Computed values

## amorphous In-Ga-Zn oxide (In:Ga:Zn = 2:3:1), O atom (bonded to 2 In, 1 Ga and 1 Zn; 2.73 Å from the defect) at an O vacancy (charge +2; the missing O was bonded to 1 In and 2 Ga; nearest metals Ga at 2.2 Å, In at 2.2 Å, Ga at 2.8 Å, Zn at 3.0 Å and In at 3.1 Å)
r²SCAN results
remark: not checked against measurements; a learned potential made the glass; without the cell's charged background, about 0.2 eV higher per unit of positive charge; with the core hole its sign may differ
initial-state O 1s core-level binding energy shift relative to the O average in the defect-free film: 0.13 eV
change in the atom's initial-state O 1s binding energy on introducing the defect: -0.29 eV

## amorphous GaZnO_x (Ga/Zn = 1/1), O atom (bonded to 4 Zn; 3.37 Å from the defect) at an O vacancy holding one H (charge +1; as H on metal; the missing O was bonded to 1 Ga and 3 Zn; nearest metals Zn at 1.9 Å, Zn at 1.9 Å, Ga at 2.0 Å, Zn at 2.4 Å and Zn at 3.7 Å)
r²SCAN results
remark: not checked against measurements; a learned potential made the glass; without the cell's charged background, about 0.2 eV higher per unit of positive charge; with the core hole its sign may differ
initial-state O 1s core-level binding energy shift relative to the O average in the defect-free film: 0.46 eV
change in the atom's initial-state O 1s binding energy on introducing the defect: 0.02 eV

## amorphous In2O3, O atom (bonded to 4 In; 3.61 Å from the defect) at interstitial H (charge -1; as a hydroxyl; nearest metals In at 2.6 Å, In at 2.7 Å, In at 2.8 Å, In at 3.5 Å and In at 3.6 Å)
r²SCAN results
remark: not checked against measurements; a learned potential made the glass; the structure isn't a minimum in HSE06; it may ionize in a larger cell; metals trap two of the electrons, and in HSE06 such forms are almost never as stable as charge +1; includes a lasting rearrangement of the glass; without the cell's charged background, about 0.2 eV higher per unit of positive charge; with the core hole its sign may differ
initial-state O 1s core-level binding energy shift relative to the O average in the defect-free film: 0.14 eV
change in the atom's initial-state O 1s binding energy on introducing the defect: -0.07 eV

## amorphous phase of In-Ga-Zn-O with 1:3:2 cation stoichiometry, O atom (bonded to 2 Ga and 1 Zn; 2.87 Å from the defect) at an O vacancy (charge 0; the missing O was bonded to 2 Ga and 1 Zn; nearest metals Ga at 1.7 Å, Ga at 1.7 Å, Zn at 2.8 Å, Ga at 3.2 Å and Ga at 3.3 Å)
r²SCAN results
remark: not checked against measurements; a learned potential made the glass; with the core hole its sign may differ
initial-state O 1s core-level binding energy shift relative to the O average in the defect-free film: 0.46 eV
change in the atom's initial-state O 1s binding energy on introducing the defect: 0.01 eV

## a-InGaZnO4 (cooling rate 3 K/ps), O atom (bonded to 2 Ga and 1 Zn; 3.47 Å from the defect) at an O vacancy holding two H (charge +2; as one H on metal and a hydroxyl; the missing O was bonded to 2 In and 2 Zn; nearest metals In at 2.1 Å, In at 2.1 Å, Zn at 2.2 Å, Zn at 2.5 Å and Ga at 3.4 Å)
r²SCAN results
remark: not checked against measurements; a learned potential made the glass; without the cell's charged background, about 0.2 eV higher per unit of positive charge; with the core hole its sign may differ
initial-state O 1s core-level binding energy shift relative to the O average in the defect-free film: 0.58 eV
change in the atom's initial-state O 1s binding energy on introducing the defect: 0.48 eV

## amorphous InGaO_x (In/Ga = 1/2), O atom (neighbours Ga at 1.87 Å (which has 4 O), Ga at 1.88 Å (4 O), Ga at 1.97 Å (4 O)), melt-quench model no. 8, without defects
r²SCAN results
remark: not checked against measurements; a learned potential made the glass
initial-state O 1s core-level binding energy shift relative to the O average in the defect-free film: 0.97 eV

## amorphous phase of In-Ga-Zn-O with 1:3:6 cation stoichiometry, O atom (bonded to 1 Ga and 3 Zn; 2.96 Å from the defect) at interstitial H (charge -1; as H on metal; nearest metals Zn at 1.6 Å, In at 2.2 Å, Zn at 2.6 Å, Ga at 2.7 Å and Ga at 3.1 Å)
r²SCAN results
remark: not checked against measurements; a learned potential made the glass; usually not the lowest form at this charge; includes a lasting rearrangement of the glass; without the cell's charged background, about 0.2 eV higher per unit of positive charge; with the core hole its sign may differ
initial-state O 1s core-level binding energy shift relative to the O average in the defect-free film: -0.26 eV
change in the atom's initial-state O 1s binding energy on introducing the defect: -0.04 eV

## amorphous In-Ga-Zn oxide (In:Ga:Zn = 2:1:2), O atom (bonded to 2 In, 1 Ga and 1 Zn; 3.09 Å from the defect) at interstitial H (charge -1; as a hydroxyl; nearest metals Zn at 2.4 Å, In at 2.5 Å, Zn at 2.6 Å, Zn at 3.0 Å and In at 3.0 Å)
r²SCAN results
remark: not checked against measurements; a learned potential made the glass; it may ionize in a larger cell; metals trap two of the electrons, and in HSE06 such forms are almost never as stable as charge +1; includes a lasting rearrangement of the glass; without the cell's charged background, about 0.2 eV higher per unit of positive charge; with the core hole its sign may differ
initial-state O 1s core-level binding energy shift relative to the O average in the defect-free film: 0.47 eV
change in the atom's initial-state O 1s binding energy on introducing the defect: -0.20 eV

## amorphous InZnO_x (In/Zn = 1/2), O atom (bonded to 3 In and 1 Zn; 3.25 Å from the defect) at interstitial H (charge +1; as a hydroxyl; nearest metals Zn at 2.4 Å, Zn at 2.4 Å, Zn at 2.5 Å, Zn at 2.6 Å and In at 2.8 Å)
r²SCAN results
remark: not checked against measurements; a learned potential made the glass; without the cell's charged background, about 0.2 eV higher per unit of positive charge; with the core hole its sign may differ
initial-state O 1s core-level binding energy shift relative to the O average in the defect-free film: -0.01 eV
change in the atom's initial-state O 1s binding energy on introducing the defect: 0.06 eV

## amorphous InGaO_x (In/Ga = 1/5), O atom (bonded to 3 Ga; 3.43 Å from the defect) at an O vacancy with one H 4.1 Å away (charge +1; as H on metal; the missing O was bonded to 3 Ga; the metals nearest to the vacant site are Ga at 2.2 Å, Ga at 2.6 Å, Ga at 2.9 Å, Ga at 3.1 Å and Ga at 3.1 Å)
r²SCAN results
remark: not checked against measurements; a learned potential made the glass; without the cell's charged background, about 0.2 eV higher per unit of positive charge; with the core hole its sign may differ
initial-state O 1s core-level binding energy shift relative to the O average in the defect-free film: 0.07 eV
change in the atom's initial-state O 1s binding energy on introducing the defect: 0.13 eV

## amorphous Ga2O3, O atom (bonded to 4 Ga; 2.97 Å from the defect) at interstitial H (charge -1; as H on metal; nearest metals Ga at 1.6 Å, Ga at 2.0 Å, Ga at 2.7 Å, Ga at 2.9 Å and Ga at 2.9 Å)
r²SCAN results
remark: not checked against measurements; a learned potential made the glass; usually not the lowest form at this charge; without the cell's charged background, about 0.2 eV higher per unit of positive charge; with the core hole its sign may differ
initial-state O 1s core-level binding energy shift relative to the O average in the defect-free film: 0.00 eV
change in the atom's initial-state O 1s binding energy on introducing the defect: -0.18 eV

## amorphous In-Ga-Zn oxide (In:Ga:Zn = 1:2:1), O atom (bonded to 2 Ga and 1 Zn; 2.74 Å from the defect) at an O vacancy holding one H (charge -1; as H on metal; the missing O was bonded to 1 In and 2 Zn; nearest metals Zn at 1.7 Å, Zn at 1.9 Å, In at 2.3 Å, Ga at 3.3 Å and Ga at 3.7 Å)
r²SCAN results
remark: not checked against measurements; a learned potential made the glass; metals trap two of the electrons, and in HSE06 such forms are almost never as stable as charge +1; without the cell's charged background, about 0.2 eV higher per unit of positive charge; with the core hole its sign may differ
initial-state O 1s core-level binding energy shift relative to the O average in the defect-free film: -0.20 eV
change in the atom's initial-state O 1s binding energy on introducing the defect: 0.19 eV

## amorphous InGaO_x (In/Ga = 1/1), O atom (bonded to 1 In and 2 Ga; 3.56 Å from the defect) at interstitial H (charge +1; as a hydroxyl; nearest metals Ga at 2.4 Å, Ga at 2.4 Å, In at 2.8 Å, In at 2.9 Å and Ga at 3.0 Å)
r²SCAN results
remark: not checked against measurements; a learned potential made the glass; includes a lasting rearrangement of the glass; without the cell's charged background, about 0.2 eV higher per unit of positive charge; with the core hole its sign may differ
initial-state O 1s core-level binding energy shift relative to the O average in the defect-free film: -0.04 eV
change in the atom's initial-state O 1s binding energy on introducing the defect: 0.12 eV

## amorphous phase of In-Ga-Zn-O with 2:1:1 cation stoichiometry, O atom (bonded to 1 In, 1 Ga and 1 Zn; 3.14 Å from the defect) at an O vacancy with one H 2.9 Å away (charge -1; as H on metal; the missing O was bonded to 2 In, 1 Ga and 1 Zn; the metals nearest to the vacant site are Ga at 1.6 Å, In at 1.9 Å, Zn at 2.3 Å, In at 2.3 Å and Zn at 3.0 Å)
r²SCAN results
remark: not checked against measurements; a learned potential made the glass; it may ionize in a larger cell; metals trap two of the electrons, and in HSE06 such forms are almost never as stable as charge +1; without the cell's charged background, about 0.2 eV higher per unit of positive charge; with the core hole its sign may differ
initial-state O 1s core-level binding energy shift relative to the O average in the defect-free film: 0.23 eV
change in the atom's initial-state O 1s binding energy on introducing the defect: -0.06 eV

## amorphous InZnO_x (In/Zn = 1/3), O atom (bonded to 5 Zn; 3.78 Å from the defect) at an O vacancy (charge 0; the missing O was bonded to 2 In and 1 Zn; nearest metals Zn at 1.2 Å, In at 1.9 Å, In at 2.1 Å, Zn at 3.2 Å and Zn at 3.4 Å)
r²SCAN results
remark: not checked against measurements; a learned potential made the glass; with the core hole its sign may differ
initial-state O 1s core-level binding energy shift relative to the O average in the defect-free film: -0.06 eV
change in the atom's initial-state O 1s binding energy on introducing the defect: 0.17 eV

## amorphous GaZnO_x (Ga/Zn = 1/2), O atom (bonded to 3 Ga; 2.47 Å from the defect) at an O vacancy with one H 3.8 Å away (charge -1; as H on metal; the missing O was bonded to 2 Ga and 1 Zn; the metals nearest to the vacant site are Zn at 1.7 Å, Ga at 1.8 Å, Zn at 2.1 Å, Zn at 2.4 Å and Zn at 2.8 Å)
r²SCAN results
remark: not checked against measurements; a learned potential made the glass; metals trap two of the electrons, and in HSE06 such forms are almost never as stable as charge +1; without the cell's charged background, about 0.2 eV higher per unit of positive charge; with the core hole its sign may differ
initial-state O 1s core-level binding energy shift relative to the O average in the defect-free film: 0.34 eV
change in the atom's initial-state O 1s binding energy on introducing the defect: 0.25 eV

## amorphous phase of In-Ga-Zn-O with 2:1:3 cation stoichiometry, O atom (bonded to 2 In and 2 Zn; 3.29 Å from the defect) at an O vacancy (charge +2; the missing O was bonded to 2 In and 2 Zn; nearest metals In at 2.4 Å, In at 2.4 Å, Zn at 2.6 Å, Zn at 3.4 Å and Zn at 3.5 Å)
r²SCAN results
remark: not checked against measurements; a learned potential made the glass; without the cell's charged background, about 0.2 eV higher per unit of positive charge; with the core hole its sign may differ
initial-state O 1s core-level binding energy shift relative to the O average in the defect-free film: 0.30 eV
change in the atom's initial-state O 1s binding energy on introducing the defect: 0.30 eV

## amorphous phase of In-Ga-Zn-O with 10:1:1 cation stoichiometry, O atom (bonded to 4 In; 3.61 Å from the defect) at an O vacancy with one H 3.1 Å away (charge -1; as H on metal; the missing O was bonded to 4 In; the metals nearest to the vacant site are In at 1.7 Å, In at 1.9 Å, In at 2.2 Å, In at 3.1 Å and In at 3.7 Å)
r²SCAN results
remark: not checked against measurements; a learned potential made the glass; it may ionize in a larger cell; metals trap two of the electrons, and in HSE06 such forms are almost never as stable as charge +1; without the cell's charged background, about 0.2 eV higher per unit of positive charge; with the core hole its sign may differ
initial-state O 1s core-level binding energy shift relative to the O average in the defect-free film: 0.02 eV
change in the atom's initial-state O 1s binding energy on introducing the defect: -0.11 eV

## amorphous phase of In-Ga-Zn-O with 3:2:1 cation stoichiometry, O atom (bonded to 2 In, 1 Ga and 1 Zn; 3.98 Å from the defect) at interstitial H (charge +1; as a hydroxyl; nearest metals Ga at 2.2 Å, Ga at 2.4 Å, Zn at 2.5 Å, In at 3.0 Å and In at 3.0 Å)
r²SCAN results
remark: not checked against measurements; a learned potential made the glass; without the cell's charged background, about 0.2 eV higher per unit of positive charge; with the core hole its sign may differ
initial-state O 1s core-level binding energy shift relative to the O average in the defect-free film: 0.28 eV
change in the atom's initial-state O 1s binding energy on introducing the defect: 0.44 eV

## amorphous InGaO_x (In/Ga = 2/1), O atom (bonded to 2 In and 2 Ga; to 1 In and 2 Ga without the defect; 3.17 Å from the defect) at an O vacancy holding two H (charge +2; as one H on metal and a hydroxyl; the missing O was bonded to 2 In and 2 Ga; nearest metals Ga at 1.8 Å, Ga at 1.9 Å, In at 2.7 Å, In at 3.2 Å and Ga at 3.5 Å)
r²SCAN results
remark: not checked against measurements; a learned potential made the glass; includes a lasting rearrangement of the glass; without the cell's charged background, about 0.2 eV higher per unit of positive charge; with the core hole its sign may differ
initial-state O 1s core-level binding energy shift relative to the O average in the defect-free film: 0.41 eV
change in the atom's initial-state O 1s binding energy on introducing the defect: 0.07 eV

## amorphous InZnO_x (In/Zn = 1/1), O atom (neighbours Zn at 1.85 Å (which has 3 O), Zn at 2.01 Å (4 O), Zn at 2.07 Å (4 O), In at 2.09 Å (5 O); 3.67 Å from the defect) at an O vacancy (charge +2; the missing O was bonded to 1 In and 2 Zn; nearest metals Zn at 2.0 Å, In at 2.1 Å, Zn at 2.4 Å, Zn at 3.4 Å and Zn at 3.4 Å)
r²SCAN results
remark: not checked against measurements; a learned potential made the glass; includes a lasting rearrangement of the glass; without the cell's charged background, about 0.2 eV higher per unit of positive charge; with the core hole its sign may differ
initial-state O 1s core-level binding energy shift relative to the O average in the defect-free film: 0.59 eV
change in the atom's initial-state O 1s binding energy on introducing the defect: 0.51 eV

## amorphous Ga-Zn oxide (Ga:Zn = 5:1), O atom (bonded to 3 Ga; 2.82 Å from the defect) at interstitial H (charge -1; as H on metal; nearest metals Ga at 1.6 Å, Zn at 2.2 Å, Zn at 2.8 Å, Ga at 2.9 Å and Ga at 3.0 Å)
r²SCAN results
remark: not checked against measurements; a learned potential made the glass; usually not the lowest form at this charge; without the cell's charged background, about 0.2 eV higher per unit of positive charge; with the core hole its sign may differ
initial-state O 1s core-level binding energy shift relative to the O average in the defect-free film: 0.20 eV
change in the atom's initial-state O 1s binding energy on introducing the defect: 0.14 eV

## amorphous In-Zn oxide (In:Zn = 1:5), O atom (bonded to 1 In and 3 Zn; 2.89 Å from the defect) at an O vacancy (charge +2; the missing O was bonded to 4 Zn; nearest metals Zn at 1.9 Å, Zn at 2.2 Å, Zn at 2.5 Å, Zn at 2.5 Å and Zn at 3.3 Å)
r²SCAN results
remark: not checked against measurements; a learned potential made the glass; without the cell's charged background, about 0.2 eV higher per unit of positive charge; with the core hole its sign may differ
initial-state O 1s core-level binding energy shift relative to the O average in the defect-free film: 0.73 eV
change in the atom's initial-state O 1s binding energy on introducing the defect: 1.05 eV

## amorphous GaZnO_x (Ga/Zn = 1/5), O atom (bonded to 1 Ga and 2 Zn; 3.12 Å from the defect) at an O vacancy (charge +2; the missing O was bonded to 1 Ga and 3 Zn; nearest metals Ga at 2.0 Å, Zn at 2.1 Å, Zn at 2.6 Å, Zn at 2.7 Å and Ga at 3.2 Å)
r²SCAN results
remark: not checked against measurements; a learned potential made the glass; without the cell's charged background, about 0.2 eV higher per unit of positive charge; with the core hole its sign may differ
initial-state O 1s core-level binding energy shift relative to the O average in the defect-free film: 0.55 eV
change in the atom's initial-state O 1s binding energy on introducing the defect: 0.48 eV